First-principles data

With r²SCAN, we obtain for the (2 1 1) NbNi4As2 surface [P42/mnm] (non-spin-polarized) a surface formation energy of 1.49 J/m². Calculations on the (11-21) surface of Ta5N6 [P63/mcm] with r²SCAN yield a surface formation energy of 2.34 J/m². With r²SCAN, we obtain for the (1 2 0) Ba3Pd2 surface [Pnnm] a surface formation energy of 0.36 J/m². Calculations on the (0 1 0) Ho3Cu3AlSi2 surface [Amm2] with r²SCAN yield a surface formation energy of 1.57 J/m². Calculations on the (1 0 0) Sb2SiO5 surface [Cmc21] with r²SCAN yield a surface formation energy of 0.36 J/m². Calculations on the (1 1 0) BeGa2GeAs4 surface [I-42m] with r²SCAN+rVV10 yield a surface formation energy of 0.96 J/m². With r²SCAN+U+rVV10, we obtain for the (3 1 0) CuSe2O5 surface [C2/c] a surface formation energy of 0.36 J/m². With r²SCAN, we obtain for the (0 1 0) TaNi surface [Cmcm] (non-spin-polarized) a surface formation energy of 2.36 J/m². With r²SCAN, we obtain for the (111) surface of Ca2Pt2O7 [Fd-3m] a surface formation energy of 1.30 J/m². Calculations on the (10-11) ZnBe2N2 surface [R-3m] with r²SCAN yield a surface formation energy of 0.68 J/m². With r²SCAN+rVV10, we obtain for the (1 0 0) Th2GeSe surface [I41/amd] a surface formation energy of 1.05 J/m². Calculations on the (1 1 1) pyrochlore La2Hf2O7 surface with r²SCAN yield a surface formation energy of 1.20 J/m². Calculations on the (1 0 2) Fe3Co2B3 surface [I-42m] with r²SCAN yield a surface formation energy of 2.35 J/m². With r²SCAN, we obtain for the (10-13) Ba2SrMg2Cu2P4 surface [P-3m1] a surface formation energy of 0.68 J/m². With r²SCAN+rVV10, we obtain for the (11-23) ordered Cd0.8Zn0.2Se surface [R3m] a surface formation energy of 0.55 J/m². With r²SCAN+rVV10, we obtain for the (1 1 1) VO2Cl surface [P4/n] (remark: perhaps lowered by a distortion) a surface formation energy of 0.19 J/m². With r²SCAN, we obtain for the (1 1 0) Sr2Ru3O8 surface [C2/m] a surface formation energy of 1.01 J/m². With r²SCAN, we obtain for the (1 1 2) ZnTiV2O8 surface [C2/m] a surface formation energy of 0.52 J/m². Calculations on the (1 0 1) Cu6Al19Se32 surface [P-4] with r²SCAN yield a surface formation energy of 0.58 J/m². With r²SCAN+rVV10, we obtain for the (10-18) surface of Ga4GeSiTe4 [P3m1] (remark: may be polar) a surface formation energy of 0.57 J/m². With r²SCAN, we obtain for the (1 1 0) Cu3MoAsSe3 surface [Pma2] a surface formation energy of 0.52 J/m². With r²SCAN, we obtain for the (0 1 0) NaSr7Ir4Ta4O24 surface [P1] a surface formation energy of 1.36 J/m². With r²SCAN, we obtain for the (11-20) surface of GaTaN2 [R3m] a surface formation energy of 1.14 J/m². With r²SCAN+U, we obtain for the (2 -2 1) ZnNi9O10 surface [P-1] a surface formation energy of 1.10 J/m².